DFT results

Compound & Case & Method & Remark & Result \\
\hline
CuAu-I ordered As₂GaIn & Zn_Ga-V_As complex, net charge +2 e, In/Ga ordering on alternate (001) planes, unlike the near-random real alloy & r2SCAN meta-GGA & such values missed their lab check, which had only other elements; one k-point can split like atoms by about 0.3 eV & initial-state In 3d binding-energy shift from the perfect crystal (mean over 2 atoms 3.9 Å from the defect's centre) 1.08 eV; initial-state Ga 2p binding-energy shift from the perfect crystal (one atom 4.0 Å from the defect's centre) 0.88 eV; initial-state Ga 2p binding-energy shift from the perfect crystal (one atom 4.3 Å from the defect's centre) 0.31 eV; initial-state In 3d binding-energy shift from the perfect crystal (one atom 4.3 Å from the defect's centre) 0.30 eV; initial-state In 3d binding-energy shift from the perfect crystal (mean over 2 atoms 5.0 Å from the defect's centre) 0.24 eV; initial-state Ga 2p binding-energy shift from the perfect crystal (one atom 5.0 Å from the defect's centre) 0.15 eV \\
zinc blende InP & N_P-V_In complex, charge state -3 & r2SCAN meta-GGA & such values missed their lab check, which had only other elements; one k-point can split like atoms by about 0.3 eV & initial-state In 3d binding-energy shift from the perfect crystal (mean over 3 atoms 2.8 Å from the defect's centre) -0.86 eV; initial-state P 2p binding-energy shift from the perfect crystal (mean over 3 atoms 3.0 Å from the defect's centre) -1.18 eV; initial-state In 3d binding-energy shift from the perfect crystal (mean over 6 atoms 4.3 Å from the defect's centre) -0.82 eV; initial-state P 2p binding-energy shift from the perfect crystal (mean over 3 atoms 5.1 Å from the defect's centre) -0.66 eV \\